Calculated properties

| Crystal | Space group | Case | Functional | Remark | Result |
|---|---|---|---|---|---|
| InGaAlN3 | Cc, #9 | Hg-on-In substitution (Hg_In), 1 in 6 | HSEsol | - | theoretical widest DOS gap near the Fermi level EF 1.561 eV; total magnetization of the cell 1 Bohr magnetons; largest local spin magnetic moment μ_spin 0.528 Bohr magnetons |
| NbV2(10-10) surface | P63/mmc, #194 | 4.4 Å film | PET-OMAD-S (machine-learned potential) | - | γ_surf 2.48 J m⁻² |
| HgHfTiAg | Cmm2, #35 | - | PBEsol | - | θD from the mean sound velocity 237.8 K |
| ordered Mg0.25Cd0.75S0.5Se0.5 | R3m, #160 | - | PBEsol | - | me* 0.11 mₑ |
| CoNiCuSi | F-43m, #216 | Ir-on-Co substitution (Ir_Co), 1 in 8 | r2SCAN | doubtful | substitution energy -0.33 eV |
| Mg3Pd4In2 | P-3m1, #164 | Sn-on-In substitution (Sn_In), 1 in 8 | PBEsol | - | substitution energy -0.15 eV |
| ordered Sc0.125In0.75Al0.125N | C2/m, #12 | neutral In vacancy defect (Vac_In) (site 2 of 3), 32-atom cell, from the pure elements | MACE-MPA-0 (machine-learned potential) | - | ΔEf 1.58 eV |
| TlSe-type InGaSe2 | I4/mcm | neutral Ga-on-Se antisite, 32-atom cell | LDA | - | average DOS within approximately ±0.4 eV of the Fermi level 0.133 states/eV per atom |